Computed values

Calculations on a Ga-on-Ni substitution in Ba3NiO4 (No. 167) (1 of 4 replaced) with PBEsol yield a net spin moment of the cell of 5 μB and a largest spin moment on one atom of 1.143 μB.
Calculations on neutral Al on the Sb site (site 2 of 3) in GaAl5As3Sb3 (No. 6) (48-atom simulation cell, with respect to the elemental phases) with PBEsol yield a formation energy of 2.45 eV.
Calculations on Yb2MnSe4 (I41/amd) with PBEsol yield a lattice constant a of 7.958 Å and a lattice constant c of 11.26 Å.
Calculations on the (110) surface plane of Ag9Cu (No. 83) (13.5 Å thick layer) with PBEsol yield a work function of 4.21 eV.
Calculations on a Sn-on-Al substitution in yttrium monoaluminate (No. 62) (1 of 8 replaced) with HSE06 yield a computed widest gap near the Fermi level of 4.582 eV, a computed gap between filled and empty levels of 1.192 eV, a net spin moment of the cell of 1 μB and a largest spin moment on one atom of 0.401 μB.
With HSE06, we obtain for Ba5SeS3Te (No. 44) a formation energy of -2.21 eV per atom.
With LDA, we obtain for the (110) surface plane of Ti4CO (No. 109) (9.9 Å thick layer) a computed band gap of 0.00 eV.
Calculations on the neutral Sc self-interstitial in MgY3Sc3Se8 (No. 166) (30-atom supercell) with r2SCAN yield a largest shift of a host atom of 0.119 Å.
With PBEsol, we obtain for LaTeCl (No. 129) a volume of 27.4 Å³ per atom.
Calculations on the (001) surface plane of palladium phosphide sulfide (No. 198) (11.6 Å thick layer) with HSE06 yield an electron affinity of 5.20 eV.
With PBEsol, we obtain for a Ca-on-Nb substitution in CuAu-type NbIr (1 of 16 replaced) a density of states within about 0.4 eV of the Fermi level of 0.836 states/eV per atom.
Calculations on Y2ScGa6 (No. 191) with MACE-MPA-0 (machine-learned potential) yield a lowest optical phonon at the zone centre (negative if imaginary) of 39.41 cm⁻¹.
With r2SCAN, we obtain for the (100) surface of ZrNbSb (Pnma) (3.7 Å film) (remark: doubtful) a density of states within about 0.2 eV of the Fermi level of 0.829 states/eV per atom.
With PBEsol, we obtain for TiW5Cu2 (No. 115) a density of states within about 0.4 eV of the Fermi level of 1.010 states/eV per atom.
Calculations on the (100) surface plane of Ti3TaW4 (No. 35) (6.3 Å thick layer) with HISS yield a density of states within about 0.2 eV of the Fermi level of 0.746 states/eV per atom.
Calculations on ScPtGaAl (Cmc21) with optB88-vdW yield a density of states within about 0.2 eV of the Fermi level of 0.400 states/eV per atom.